{"formula": "the gas-phase dissociative ionization e⁻ + Ni(CO)3(NH3) → Ni(CO)3 + NH3⁺ + 2 e⁻", "xc": "B2GP-PLYP-D3(BJ)//ωB97X-D3(BJ)", "remark": "not checked against measurements", "thermochemical onset at 0 K [eV]": 11.09}